DFT results

## RhCoP in P4/nmm, (100) surface, 8.7 Å film
SevenNet-l3i5 (machine-learned potential) results
surface energy: 1.78 J/m2

## Nb₅Mo₄ (1 1 0) surface in I4/mmm, 6.8 Å thick film
r²SCAN results
surface energy: 2.68 J/m2

## SrCrO₄ (0 0 1) surface in I4₁/a, 6.1 Å thick film
MS1 results
remark: doubtful: it includes the strain energy of another functional's geometry
surface energy: 0.37 J/m2

## BiNbO₄ (0 0 1) surface in I4₁/a, 8.4 Å thick film
HSE06 results
surface energy: 0.51 J/m2

## Cs₂TcBr₆ (1 1 0) surface in Fm3̄m, 14.8 Å thick film
optB88-vdW results
remark: doubtful: it includes the strain energy of another functional's geometry
surface energy: 0.26 J/m2

## Y₂RuNi (1 1 0) surface in P4/mmm, 11.9 Å thick film
LDA results
remark: doubtful: it includes the strain energy of another functional's geometry
surface energy: 1.63 J/m2

## Ta4WMo in P4/mmm, (110) surface, 9.1 Å film
PET-MAD-S 1.6 (machine-learned potential) results
surface energy: 2.83 J/m2

## Sr₂NiCu (112̄0) surface in R3m, 8.3 Å thick film
WC results
remark: doubtful: it includes the strain energy of another functional's geometry
surface energy: 0.97 J/m2

## LaScSe₂ (112̄0) surface in R3̄m, 7.9 Å thick film
r2SCAN+D3(BJ)+SOC results
remark: doubtful: it includes the strain energy of another functional's geometry
surface energy: 1.11 J/m2

## TaNiGe (0 0 1) surface in Pnma, 14.2 Å thick film
optB86b-vdW results
remark: doubtful: it includes the strain energy of another functional's geometry
surface energy: 2.65 J/m2

## CrIr5 in P4/mmm, (110) surface, 3.8 Å film
HSE06 results
remark: doubtful: it includes the strain energy of another functional's geometry
surface energy: 3.31 J/m2

## Cs2GeCl4Br2 in I4/mmm, (100) surface, 11.1 Å film
PBEsol results
surface energy: 0.11 J/m2